pyrochlore Ca₂Sb₂O₇, electrons as charge carriers by HSE06 + spin-orbit coupling → highest power factor over relaxation time (300 K) 2.3 ×10¹⁰ W/(m K² s), highest power factor over relaxation time (600 K) 6.3 ×10¹⁰ W/(m K² s), highest power factor over relaxation time (900 K) 11 ×10¹⁰ W/(m K² s)
triclinic BiZrO₄ in P1̄, #2, at 300 K by r2SCAN → frequency below which heat is carried (50%) 46 cm-1, frequency below which heat is carried (90%) 230 cm-1
monoclinic TeSe₂ in P2₁, #4 by HSE06 + spin-orbit coupling → undoped Seebeck coefficient (600 K) 255 μV/K, undoped Seebeck coefficient (900 K) 194 μV/K
CuFeCr4S8 in F-43m, at 600 K by r2SCAN → cubic forces at classical thermal displacements percent of harmonic 24, four phonon percent of heat carrying phonons scattering 10, tunnelling percent of conductivity 4
monoclinic SrP₂S₆ in C2/c, #15 by r²SCAN+rVV10 → vibrational free energy (50 K) 47 meV/atom, vibrational free energy (100 K) 43 meV/atom, vibrational free energy (200 K) 27 meV/atom, vibrational free energy (298 K) 1 meV/atom, vibrational free energy (600 K) -116 meV/atom, vibrational free energy (1000 K) -330 meV/atom
Tm2Cu(SO4)2(TeO3)2 in P-1, at 300 K by r2SCAN → median free path (heat carriers) 18 nm, median speed (heat carriers) 2.3 km/s, median lifetime (heat carriers) 6.8 ps
monoclinic CrSnO₄ in P2₁/c, #14, at 600 K by r²SCAN+U → lattice thermal conductivity within one 100 nm grain (a) 5.1 W/(m K), lattice thermal conductivity within one 100 nm grain (b) 5.0 W/(m K), lattice thermal conductivity within one 100 nm grain (c) 5.8 W/(m K)
BiIrSe in P213, at 600 K by r2SCAN → cubic forces at classical thermal displacements percent of harmonic 18, four phonon percent of heat carrying phonons scattering 5, tunnelling percent of conductivity 2
orthorhombic La₂S₃ in Pnma, #62 by r²SCAN and r²SCAN+rVV10 → highest polar longitudinal frequency 318 cm-1
orthorhombic SrSc₂S₄ in Pnma, #62, electrons as charge carriers by HSE06 + spin-orbit coupling → Seebeck coefficient at 300 K (doping 1e+18 per cm³) -444 μV/K, Seebeck coefficient at 300 K (doping 1e+19 per cm³) -251 μV/K, Seebeck coefficient at 300 K (doping 1e+20 per cm³) -92 μV/K, Seebeck coefficient at 300 K (doping 1e+21 per cm³) -26 μV/K
hexagonal Ba₃MgSb₂O₉ in P6₃/mmc, #194 by r2SCAN (remark: without LO-TO splitting) → highest zone-center phonon 768 cm⁻¹
rhombohedral RbAsF₆ in R3̄, #148 by r2SCAN → strongest infrared line 673 cm-1, strongest infrared line's intensity 633 km/mol, total infrared intensity 1411 km/mol, highest polar longitudinal frequency 729 cm-1